NaCa2Ge3O9H (space group P-1), (100) slab / DFT-r2SCAN / specific surface energy 0.69 J/m²
MgPd16Si15 (space group Cm) / DFT-r2SCAN / E_f -0.53 eV per atom
palladium monoselenide (PdSe) (space group P4_2/mbc), copper at an interstitial site (Cu_i) / a hydrogen-like model (on r2SCAN's band mass) (remark: a hydrogen-like estimate) / donor level below the CBM 0.01 eV / ionisation energy of the defect's deepest level with respect to the closer band edge 0.01 eV
ZrSc5N4 (space group Cm) / DFT-r2SCAN / area-averaged γ of the equilibrium crystal shape (ECS) 1.44 J/m² / Wulff area ratio A_{hkl}/A_total for the dominant form 64 % / ECS flatness 1.01 / elongation of the Wulff shape 1.02 / E_f of a 5 nm nanoparticle -1.533 eV per atom
LaI4 (space group P-1) / DFT-HSE06 / calculated minimum direct energy gap 2.39 eV / calculated band gap with SOC 2.23 eV
GaAg6Mg3 (space group P2_1/m) / DFT-r2SCAN / modulus of rigidity (G) 19 GPa / elastic modulus 53 GPa
Ca5P8 (space group C2/m) / DFT-r2SCAN / volume per atom 22.4 Å3/atom
PdSr3Ge3 (space group C2/m) / r2SCAN+rVV10 / calculated band gap E_g 0.00 eV
PtZnLa2O6 (space group P2_1/c), (011) slab / DFT-r2SCAN / ionization potential 4.21 eV
PbPdLa (space group P-62m), hydrogen at an interstitial site (H_i) / DFT-r2SCAN / E_bind (single H interstitial) 0.43 eV / partial atomic volume of a single added H atom 3.0 Å^3 / difference in total cell magnetic moment (with minus without one interstitial H atom) 0.00 Bohr magnetons
Ga2Sr3O6 (space group R-3) / r2SCAN+rVV10 / calculated band gap E_g 3.38 eV
CuNiO2 (space group C2/m) / r2SCAN+U / net magnetic moment μ 0.00 μB/atom
Ca4Zr3NbV8O32 (space group I-42m) / DFT-r2SCAN / net magnetic moment μ 0.00 μB/atom
MoRuP (space group Pnma) / DFT-r2SCAN / volume per atom 13.5 Å3/atom
CdHg2Se2S (space group Cmc2_1) / HSE06+D3 / volume per atom 26.9 Å3/atom
PbTi4C3 (space group P6_3/mmc), (0001) slab / r2SCAN+rVV10 / specific surface energy 1.59 J/m²